Simulation summary

Q: What does r2SCAN+rVV10//rev-vdW-DF2 give for the reaction Mo(N(CH3)2)2* + H* → Mo(N(CH3)2)* + HN(CH3)2* on Mo(321) (remark: the same calculation in rev-vdW-DF2 missed its lab check; the saddle is only one stage's, and another may be higher; DFT didn't follow the whole path)?
A: The activation barrier with respect to the separately adsorbed reactants is 1.75 eV.

Q: What does optB88-vdW//rev-vdW-DF2 give for the reaction of adsorbed C<sub>6</sub>H<sub>6</sub> with adsorbed O to form adsorbed cyclic CCHCHCHCHCH and adsorbed OH on Ru(10-15) (remark: the same calculation in rev-vdW-DF2 missed its lab check)?
A: The activation barrier with respect to the separately adsorbed reactants is 1.53 eV.

Q: What does r2SCAN+rVV10//rev-vdW-DF2 give for CH<sub>2</sub>CH* + O* → C<sub>2</sub>H<sub>2</sub>* + OH* on Rh(111) (remark: the same calculation in rev-vdW-DF2 missed its lab check; a lower path, on which other bonds change too, may exist; the slab's lower magnetic state isn't used)?
A: The activation barrier with respect to the separately adsorbed reactants is 1.24 eV.

Task: estimate the r2SCAN+rVV10//rev-vdW-DF2 result for the reaction Ir(MeCp)* + O* → Ir* + cyclo[C(CH3)(O)CHCHCHCH]* on Ir(211) (remark: the same calculation in rev-vdW-DF2 missed its lab check; the saddle is only one stage's, and another may be higher; the barrier may be too low, as DFT didn't follow the whole path; DFT didn't follow the whole path).
Answer: activation barrier with respect to the separately adsorbed reactants 3.57 eV